DFT results

Within r2SCAN+rVV10, a surface O atom (bonded to Si, and to Sn of the adsorbate; 0.4 Å below the adsorbate-free surface's top heavy atom) beside the adsorbed product of the step O-Sn(NMe2)3* → O-SnH(NMe2)2* + MeN=CH2 (earlier: Sn(NMe2)4 binds at O-H and loses NMe2 as HNMe2) on hydroxylated α-cristobalite SiO2(101) (single silanols, 4.9 OH/nm²) (coverage 0.61 × 10¹⁴ cm⁻²) (remark: the product may have lower forms) is found to have a bond distance R(O–Si) of 1.60 Å and a substrate–adsorbate bond distance d(O–Sn) of 1.95 Å.